Calculated properties

Q: What does LAK on r²SCAN geometries give for a Ga atom (neighbours O at 1.82, 1.85 and 1.94 Å; nearest metal Zn at 2.84 Å; 1.83 Å from the defect) with the most spin in its sphere at an O vacancy holding one H (charge 0; as H on metal; the missing O was bonded to 1 In, 1 Ga and 2 Zn; nearest metals Ga at 1.8 Å, Zn at 2.1 Å, In at 2.4 Å, Zn at 2.5 Å and Ga at 3.5 Å) in a-InGaZnO₄ model prepared by cooling at 3 K/ps (remark: not checked against measurements; a learned potential made the glass; it may ionize in a larger cell; the isotropic part lacks core polarization; this form is never the stable one in HSE06)?
A: The isotropic ⁶⁹Ga hyperfine coupling is 1619 MHz, the principal ⁶⁹Ga hyperfine value (smallest in size) is 1550 MHz, the principal ⁶⁹Ga hyperfine value (middle in size) is 1552 MHz and the principal ⁶⁹Ga hyperfine value (largest in size) is 1754 MHz.

Q: What does r²SCAN give for a Ga atom (neighbours O at 1.86, 1.88 and 1.89 Å; nearest metal Ga at 2.92 Å; 1.85 Å from the defect) with the most spin in its sphere at an O vacancy (charge +1; the missing O was bonded to 3 Ga; nearest metals Ga at 1.8 Å, Ga at 1.8 Å, Ga at 1.9 Å, Ga at 3.4 Å and Ga at 3.5 Å) in amorphous Ga2O3 (remark: not checked against measurements; a learned potential made the glass; this method's Ga and In couplings were 30 to 70% too small in two measured radicals; the isotropic part lacks core polarization; this form is never the stable one in HSE06)?
A: The isotropic ⁶⁹Ga hyperfine coupling is 2508 MHz, the principal ⁶⁹Ga hyperfine value (smallest in size) is 2433 MHz, the principal ⁶⁹Ga hyperfine value (middle in size) is 2434 MHz and the principal ⁶⁹Ga hyperfine value (largest in size) is 2657 MHz.

Task: estimate the r²SCAN result for a Ga atom (neighbours O at 1.80, 1.80, 1.89 and 1.89 Å; nearest metal Ga at 3.06 Å; 4.73 Å from the defect) at an O vacancy (charge +1; the missing O was bonded to 1 In, 1 Ga and 1 Zn; nearest metals In at 2.0 Å, Ga at 2.1 Å, Zn at 2.2 Å, Ga at 3.3 Å and Ga at 3.7 Å) in amorphous In-Ga-Zn oxide (In:Ga:Zn = 1:4:1) (remark: not checked against measurements; a learned potential made the glass; this method's Ga and In couplings were 30 to 70% too small in two measured radicals; the isotropic part lacks core polarization; this form is never the stable one in HSE06).
Answer: isotropic ⁶⁹Ga hyperfine coupling 59.8 MHz, principal ⁶⁹Ga hyperfine value (smallest in size) 57.3 MHz, principal ⁶⁹Ga hyperfine value (middle in size) 57.7 MHz and principal ⁶⁹Ga hyperfine value (largest in size) 64.3 MHz

Q: What does LAK on r²SCAN geometries give for a Ga atom (neighbours O at 1.87, 1.88, 1.91, 1.91 and 2.09 Å; nearest metal Ga at 2.86 Å; 4.74 Å from the defect) at an O vacancy holding one H (charge 0; as H on metal; the missing O was bonded to 3 Ga; nearest metals Ga at 1.9 Å, Ga at 1.9 Å, Ga at 2.0 Å, Ga at 3.1 Å and Ga at 3.6 Å) in amorphous In-Ga oxide (In:Ga = 1:5) (remark: not checked against measurements; a learned potential made the glass; the isotropic part lacks core polarization; this form is never the stable one in HSE06)?
A: The isotropic ⁶⁹Ga hyperfine coupling is 73.6 MHz, the principal ⁶⁹Ga hyperfine value (smallest in size) is 72.0 MHz, the principal ⁶⁹Ga hyperfine value (middle in size) is 72.7 MHz and the principal ⁶⁹Ga hyperfine value (largest in size) is 76.0 MHz.